Simulation summary

Task: estimate the rev-vdW-DF2 result for cleavage of SiH3Cl* into SiH3* + Cl* on a δ-Ni2Si(100) slab (cell axes b < a < c) terminated by Ni and pre-covered by 13.4 Si per nm² (slab area 1.05 × 10⁻¹⁴ cm² per cell) (remark: this method missed its lab check on clean surfaces' barriers; the surface itself rearranges).
Answer: reverse activation barrier from the separately adsorbed products 1.91 eV

Q: What does CCSD(T)//ωB97X-D3(BJ) give for the reaction Cr(CO)4(g) + e⁻ → Cr(CO)3(g) + CO⁺(g) + 2e⁻ (remark: some of this molecule's thresholds have a large triples correction; a ground state's spin is unsure)?
A: The thermochemical onset at 0 K is 15.96 eV.

Q: What does HSE06 on r2SCAN geometries give for an In atom (bonded to 7 O; to 6 O without the defect; 2.62 Å from the defect) at interstitial H (charge -1; as a hydroxyl; nearest metals Ga at 2.4 Å, In at 2.6 Å, Ga at 2.7 Å, Ga at 2.8 Å and Ga at 3.1 Å) in amorphous In-Ga oxide (In:Ga = 1:2) (remark: such values missed their lab check, which had only other elements; a learned potential made the glass; metals trap two of the electrons, and in HSE06 such forms are almost never as stable as charge +1; includes a lasting rearrangement of the glass)?
A: The ¹¹⁵In NQCC (C_Q) is -125 MHz.

Q: What does r2SCAN meta-GGA give for heavily doped GaSb (F-43m) with 3.12% substitution of Ga by Ca ([Ca] = 5.5×10²⁰ cm⁻³) (supercell with periodic neutral dopants, lattice constants from r2SCAN+rVV10 for the undoped host, 3m site, no spin-orbit) (remark: not checked against measurements; another form is close in energy, and other methods may prefer it)?
A: The energy of the VBM above the Fermi level for the undoped host at the same hole concentration, assuming rigid bands is 0.254 eV and the rigid-band density of states at the Fermi level of the undoped host at the same hole concentration is 3.4e+21 per eV per cm³.

Task: estimate the r2SCAN on r2SCAN+rVV10 geometries result for a freestanding ZrO2 membrane with (101) faces and 6 cation layers, derived from the tetragonal P42/nmc polymorph (orientation referred to a 3.6 × 3.6 × 5.2 Å cell, 1×2 in-plane repeat, clean slab, 2 La replacing Zr and 1 O vacancy per 91 Å² lateral cell, dopants in the second cation plane) (remark: the same calculation in r2SCAN+rVV10 missed its lab check; the doped film is only metastable with the dopants in the middle).
Answer: E_seg(La) relative to mid-slab sites (negative if the segregated site is preferred) -0.728 eV per La

Q: What does HSE06 hybrid DFT give for a near-interfacial V_Si center in a HfSiO4-on-Si(001) stack (in Si, 1.8 Å from interface 1 (upper Si(001) face in contact with HfSiO4), site coordinated by 4 Si) (remark: one site in one model; the defect moves or rebonds away from this site; includes a wider rearrangement of the stack; this method missed its lab check)?
A: The trap energy ET − EV for the +1/0 transition, referenced to the Si valence band is 0.67 eV, the distance of the (+1/0) trap level below EC of Si is 0.46 eV, the (+1/0) charge transition level above the VBM of amorphous HfSiO4 is 3.44 eV and the conduction band minimum of amorphous HfSiO4 minus the (+1/0) charge transition level is 2.46 eV.

Q: What does DLPNO-CCSD(T)/CBS//B3LYP-D4 plus ωB97M-V/SMD solvation give for the aqueous SiF3-SiH3 + H2O reaction assisted by NH3 (Si–Si cleavage in a cluster model of silicon) (3 additional explicit water molecules, 1 M etchant, associative mechanism) (remark: this method missed its lab check)?
A: The relative Gibbs energy of the pre-reactive complex (25 °C, separated reactants as zero) is 32.6 kJ mol⁻¹, the ΔG(separated reactants → TS1) for Si-O formation with 2 H transfers at 25 °C is 38.4 kJ mol⁻¹, the free energy of intermediate 1 (adduct) at 25 °C with respect to the separated reactants is -19.2 kJ mol⁻¹, the ΔG‡ of TS2 (Si–Si scission, 25 °C) measured from the separated reactants is 56.2 kJ mol⁻¹, the Gibbs free energy change at 25 °C from the separated reactants to the second intermediate, with the bond broken and a new group bonded to the central atom is 40.4 kJ mol⁻¹ and the G(TS3, 2 H transfers) − ΣG(isolated reactants) at 25 °C is 45.7 kJ mol⁻¹.

Task: estimate the RPBE ΔSCF on r2SCAN+rVV10 geometries result for a surface Al atom (bonded to 9 Al, and to Si of the adsorbate; 0.1 Å above the adsorbate-free surface's top heavy atom) beside intact adsorbed Si2Cl6 on clean Al(111) surface (adsorbed at a surface density of 0.91 × 10¹⁴ per cm²) (remark: its lab check passed, but had no case like this; partly dissociated, with a bond stretched by over 18%; at best metastable, as a reacted form is lower).
Answer: BE(Al 2p3/2) relative to the Fermi edge with single-line experimental calibration 72.58 eV and Al 2p3/2 relative binding energy (substrate line set to zero) -0.06 eV

Q: What does r2SCAN meta-GGA give for the F_O–C_O center in alpha-quartz silicon(IV) oxide (net magnetization 1 μB (q = 0), 0 μB (q = -1)) (remark: such values missed their lab check)?
A: The photoluminescence linewidth at 0 K for recombination of a conduction-band electron with the defect in charge state 0 is 0.68 eV and the FWHM at 0 K of the luminescence from hole capture by a centre of charge -1 is 0.68 eV.

Task: estimate the HSE06 ΔSCF on r2SCAN+rVV10 geometries result for an O atom (in CH3O2; bonded to C, and to Si of the surface) of reacted HCOOH (turned into CH3O2 (with H from the slab, on Si)) on Si(110) with a full monolayer of H, one bound to each top Si atom (adsorbed at a surface density of 0.80 × 10¹⁴ per cm²) (remark: other products may be lower).
Answer: EB(O 1s) (adsorbate-free surface E_vac = 0, calibrated to one experimental line) 536.38 eV

Q: What does DD-PBE0 give for a single O2 molecule in an interstitial position in amorphous 2:1 Ga-Zn oxide (void-adjacent site whose q = 0 configuration is triplet O2 with neither O metal-bound) (remark: a learned potential made the glass; not checked against measurements, and a related check on crystals missed; one site in one model)?
A: The U_eff is -0.70 eV.

Q: What does HSE06 hybrid DFT give for In on Hf's site near the interface of amorphous HfO2 on amorphous In3GaZn2O8 (1.2 Å into the amorphous HfO2 from interface 2, at a site bonded to 6 O) (remark: one site in one model; a metastable level; involves a charge at which the stack's own anions bond to each other; this method missed its lab check)?
A: The (+1/0) charge transition level above the VBM of amorphous In3GaZn2O8 is 1.57 eV, the conduction band minimum of amorphous In3GaZn2O8 minus the (+1/0) charge transition level is 0.69 eV, the (+1/0) charge transition level above the VBM of amorphous HfO2 is 1.52 eV and the conduction band minimum of amorphous HfO2 minus the (+1/0) charge transition level is 4.03 eV.

Q: What does DFT (PBEsol) give for the band of the Si-N stretch of NH2 bonded to Si (mixed with the motion of the slab's own bonds; 5 modes per cell) at the reacting site before the step Ru(dmbd)(CO)3 → Ru(dmbd)(CO)2* + CO (dmbd = 2,3-dimethylbutadiene) on β-Si3N4(0001) with 6.0 NH2 and 6.0 NH per nm² (1.5 nm² cell) (remark: not checked against measurements; rough, from few k-points)?
A: The IR intensity per cell summed over both in-plane directions is 370 km/mol.

Task: estimate the RPBE//rev-vdW-DF2 result for the dissociation of adsorbed AlCl3 into adsorbed AlCl2 and Cl on AlCl-precovered Ir(111) (4.8 AlCl per nm²) (slab area 1.03 × 10⁻¹⁴ cm² per cell).
Answer: reverse activation barrier from the separately adsorbed products 0.31 eV, Ea,app (from the gas-phase reactant) -0.15 eV and coverage-induced shift of the transition-state energy from its clean-surface value, both relative to the gas phase 0.31 eV

Q: What does r2SCAN+rVV10 give for the reaction Ge-O + CH3OH → Ge-OCH3 + H-O of one molecule with one Ge-O bond in amorphous GeO2 network (TS structure for a 1.76 Å scissile bond chosen as representative, where the attacked germanium has 4 O ligands and the leaving oxygen binds 2 Ge at 126° to the bond) (remark: a learned potential made the glass; the attacked bond doesn't fully break)?
A: The imaginary normal-mode frequency with the remainder of the glass matrix immobilized is 1168 cm⁻¹, the separation between the Ge under attack and the departing O is 1.95 angstrom, the separation between the Ge under attack and the incoming molecule's O is 1.88 angstrom, the distance between the O of the molecule and the transferred H is 1.24 angstrom and the interatomic distance between the departing O and the migrating H is 1.23 angstrom.

Q: What does r2SCAN-D4/SMD//B3LYP-D4 with no outer waters give for the aqueous conversion of [Ce(C10H13N2O8)(H2O)2] (distorted dodecahedral, doublet, ligand bound by 2 amine N and 4 carboxyl O, protonated at carboxyl O) to [Ce(C10H13N2O8)(H2O)] (pentagonal bipyramidal, doublet, ligand bound by 2 amine N and 4 carboxyl O, protonated at carboxyl O) (balanced by liquid water; ligand, in any protonation state: ethylenediaminetetraacetate) (remark: not checked against measurements; Ce's f orbital was held fixed, which can move it by several kJ/mol)?
A: The standard Gibbs energy difference (products − reactants) at 25 °C is 4.1 kJ mol⁻¹.

Task: estimate the PBEsol at r2SCAN's lattice result for the N_O–Mg_Al center in alpha-aluminum(III) oxide (charge +2, C1 symmetry, local vibrational mode: the only one) (remark: its lab check passed, but had no case like this; may lie within the host's longitudinal optical band).
Answer: harmonic vibrational wavenumber 903 cm⁻¹

Task: estimate the PBEsol ΔSCF on HSE06 geometries result for a Si atom (bonded to 3 O at 1.60 to 1.66 Å and 1 C at 2.03 Å; 1.2 Å from the defect's centre; 1.1 Å into the amorphous SiO2 from the interface at the C face (000-1) of 4H-SiC) at an O vacancy (charge 0; 0.7 Å into the amorphous SiO2 from the interface at the C face (000-1) of 4H-SiC) in a stack of 4H-SiC slab with SiO2-covered polar surfaces (remark: atoms' shifts narrowly missed their lab check; one small model of the interface; the frozen core made Si's shifts 12% too large in test molecules; includes this model's interface dipole).
Answer: Si 2p binding energy shift with respect to the average in the interior of defect-free 4H-SiC 1.84 eV, initial-state Si 2p CLS vs. the mean line of the defect-free 4H-SiC interior 1.14 eV and final-state shift ΔE_final(Si 2p) vs. the mean line inside defect-free 4H-SiC 0.70 eV

Q: What does optB88-vdW//rev-vdW-DF2 give for the dissociation of adsorbed HCOOH into adsorbed CHOH and O on C6H6-precovered Mo(110) (1.7 C6H6 per nm²) (slab area 1.75 × 10⁻¹⁴ cm² per cell) (remark: not checked against measurements)?
A: The reaction energy at infinite separation of the adsorbed species is -1.02 eV.

Task: estimate the HSE06 hybrid DFT result for a threefold-coordinated Si atom with one dangling bond and three N neighbours, near the interface between Si3N4 and the polar faces of Al0.25Ga0.75N (1.0 Å into the amorphous Si3N4 from interface 2, the N face, (000-1), of Al0.25Ga0.75N against Si3N4, total charge 0, reaction: Si-H + NH3 → Si-NH2 + H2) (remark: one path at one site in one model; not checked against measurements).
Answer: ΔE‡ (forward) 2.08 eV, reverse activation energy 1.27 eV and EFS − EIS 0.81 eV

Task: estimate the HSE06-D3(BJ)//r2SCAN+rVV10 result for the reaction Zr* + 4 F* + 3 CH3OH(g) → Zr vacancy + ZrF(OCH3)3(g) + 3 HF(g) at a top Zr atom (originally bonded to 6 F) on β-phase ZrF4(-111) (periodic surface cell, 1.80 nm² in area) (remark: r2SCAN+rVV10 missed its lab check on which materials etch).
Answer: overall reaction energy, normalized per atom removed 3.62 eV

Q: What does r2SCAN+rVV10 give for a 6-atom Co cluster on bare IrO2(110) (lowest heaped or upright form) (remark: may include a change of the surface itself; the thin slab distorts)?
A: The d_min(Co-Co) in the cluster is 2.21 angstrom, the shortest interatomic distance to O in the surface is 1.89 angstrom, the Bader net charge on the supported cluster (positive = electron-deficient) is 3.04 e, the net Hirshfeld spin moment of the cluster is 13.2 μ_B and the adhesion energy relative to the free cluster frozen in its supported geometry (positive = bound) is 14.71 eV.

Q: What does transition-state theory on r2SCAN+rVV10 give for the reaction Si-C + CH3OH → Si-OCH3 + H-C of one molecule with one Si-C bond in non-crystalline silicon oxycarbide containing 9 atom % C but no H (simulation cell Si42C10O64) (single site chosen for low TS energy, bond length: 1.94 Å, attacked Si coordination: 3 O + 1 C, leaving C coordination: 4 Si, angles to the bond at that C: 106°, 110°, 114°) (remark: not checked against measurements; the glass is a bond-switching model; may be several orders of magnitude too high; no tunnelling or back reaction)?
A: The intrinsic rate constant at 25 °C with the molecule in place at the bond (log10 of the value in s⁻¹) is -5.1 and the log10 of the reaction rate per bond in s⁻¹ at 25 °C, in equilibrium with the gas at 1 bar is -5.1.

Task: estimate the PBEsol on r2SCAN geometries result for a-SiO2 of ordinary density, built by bond switching, containing one interstitial Ag atom (q = +1 e, averaged over the simulation cells) (remark: not checked against measurements; the glass is a bond-switching model).
Answer: migration barrier over 10 Å from the lowest-energy site 0.57 eV